DFT results

diamond cubic Si (Fd-3m), interstitial C, in its lowest form at each charge / r2SCAN meta-GGA / relaxation volume (charge -1, Fermi level at the valence band top) 6.0 Å³ / relaxation volume (charge -1, Fermi level at the conduction band bottom) 8.8 Å³ / slope of the formation energy with tensile biaxial strain in the (001) plane (charge -1, Fermi level at the valence band top, minimum over orientations) -144 meV/% / slope of the formation energy with tensile biaxial strain in the (001) plane (charge -1, Fermi level at the valence band top, maximum over orientations) 152 meV/% / slope of the formation energy with tensile strain under uniaxial stress along [110] (charge -1, Fermi level at the valence band top, minimum over orientations) -68 meV/% / slope of the formation energy with tensile strain under uniaxial stress along [110] (charge -1, Fermi level at the valence band top, maximum over orientations) 118 meV/%
4H-silicon carbide (P6₃mc), Cd on the Si site, ground-state structure at each charge state q / r2SCAN meta-GGA (remark: not checked against measurements) / relaxation volume (charge -2, Fermi level at the valence band top) 11.7 Å³ / relaxation volume (charge -2, Fermi level at the conduction band bottom) 11.0 Å³ / slope of the formation energy with tensile biaxial strain in the (001) plane (charge -2, Fermi level at the valence band top) -232 meV/% / slope of the formation energy with tensile strain under uniaxial stress along [100] (charge -2, Fermi level at the valence band top) -93 meV/%
nickel monoaluminide (Pm3̄m), Al vacancy diffusion, host-atom diffusion / r2SCAN meta-GGA / relaxation volume (in the lowest state) -6.5 Å³ / relaxation volume (at the transition state) -0.2 Å³
wurtzite zinc(II) oxide (P6₃mc), F–vacancy complex (F_O–Vac_Zn), ground-state structure at each charge state q / r2SCAN meta-GGA (remark: not checked against measurements) / relaxation volume (charge -1, Fermi level at the valence band top) 1.8 Å³ / relaxation volume (charge -1, Fermi level at the conduction band bottom) 0.2 Å³ / slope of the formation energy with tensile biaxial strain in the (001) plane (charge -1, Fermi level at the valence band top) -27 meV/% / slope of the formation energy with tensile strain under uniaxial stress along [100] (charge -1, Fermi level at the valence band top, minimum over orientations) -10 meV/% / slope of the formation energy with tensile strain under uniaxial stress along [100] (charge -1, Fermi level at the valence band top, maximum over orientations) -1 meV/%
vanadium aluminum carbide (P6₃/mmc), H at a vacancy trap on the V sublattice, H coordinated by 3 V, one Al displaced from its lattice site onto the V sublattice / r2SCAN meta-GGA (remark: rough, from a coarse k-mesh) / relaxation volume 0.4 Å³
wurtzite aluminum nitride (P6₃mc), Si–N complex (Si_Al–Nᵢ), ground-state structure at each charge state q / HSE06 hybrid DFT (remark: not checked against measurements) / relaxation volume (charge +1, Fermi level at the valence band top) 7.3 Å³ / relaxation volume (charge +1, Fermi level at the conduction band bottom) 14.3 Å³ / slope of the formation energy with tensile biaxial strain in the (001) plane (charge +1, Fermi level at the valence band top) -115 meV/% / slope of the formation energy with tensile strain under uniaxial stress along [100] (charge +1, Fermi level at the valence band top, minimum over orientations) -88 meV/% / slope of the formation energy with tensile strain under uniaxial stress along [100] (charge +1, Fermi level at the valence band top, maximum over orientations) 54 meV/%
beta-Ga2O3 (C2/m), Ti on Ga's site, in its lowest form at each charge / DD-r²SCAN (remark: not checked against measurements) / relaxation volume (charge +1, Fermi level at the valence band top) 1.3 Å³ / relaxation volume (charge +1, Fermi level at the conduction band bottom) 8.5 Å³ / slope of the formation energy with tensile biaxial strain in the (001) plane (charge +1, Fermi level at the valence band top) -6 meV/% / slope of the formation energy with tensile strain under uniaxial stress along [100] (charge +1, Fermi level at the valence band top) 3 meV/%
diamond-cubic germanium, Sn in an interstitial position, at the global minimum of its migration energy profile / HSE06 hybrid DFT (remark: a rival form or path lies close; the same calculation in r2SCAN missed its lab check) / relaxation volume (charge +2, Fermi level at the valence band top) 34.4 Å³ / relaxation volume (charge +2, Fermi level at the conduction band bottom) 50.6 Å³
ordered Hf₀.₅Zr₀.₅O₂ (Pc), S on the O site, ordered phase of the alloy, minimum-energy defect configuration at each q / DD-r²SCAN (remark: not checked against measurements) / relaxation volume (charge +2, Fermi level at the valence band top) 13.6 Å³ / relaxation volume (charge +2, Fermi level at the conduction band bottom) 17.9 Å³ / slope of the formation energy with tensile biaxial strain in the (001) plane (charge +2, Fermi level at the valence band top) -242 meV/% / slope of the formation energy with tensile strain under uniaxial stress along [100] (charge +2, Fermi level at the valence band top) -71 meV/%
HfO2 (Pca21), C on O's site next to Mg on Hf's site, in its lowest form at each charge / r2SCAN meta-GGA (remark: not checked against measurements) / relaxation volume (charge +2, Fermi level at the valence band top) 4.0 Å³ / relaxation volume (charge +2, Fermi level at the conduction band bottom) 7.6 Å³ / slope of the formation energy with tensile biaxial strain in the (001) plane (charge +2, Fermi level at the valence band top) -64 meV/% / slope of the formation energy with tensile strain under uniaxial stress along [100] (charge +2, Fermi level at the valence band top) -24 meV/%
nickel disilicide (Fm3̄m), N on the Si site / r2SCAN meta-GGA (remark: not checked against measurements) / relaxation volume -7.4 Å³ / slope of the formation energy with tensile biaxial strain in the (001) plane 46 meV/% / slope of the formation energy with tensile strain under uniaxial stress along [100] 13 meV/%
beta-silicon nitride (P6₃/m), Ge on the N site, ground-state structure at each charge state q / HSE06 hybrid DFT (remark: not checked against measurements) / relaxation volume (charge -1, Fermi level at the valence band top) 12.4 Å³ / relaxation volume (charge -1, Fermi level at the conduction band bottom) 10.2 Å³ / slope of the formation energy with tensile biaxial strain in the (001) plane (charge -1, Fermi level at the valence band top) -260 meV/% / slope of the formation energy with tensile strain under uniaxial stress along [100] (charge -1, Fermi level at the valence band top, minimum over orientations) -228 meV/% / slope of the formation energy with tensile strain under uniaxial stress along [100] (charge -1, Fermi level at the valence band top, maximum over orientations) 115 meV/%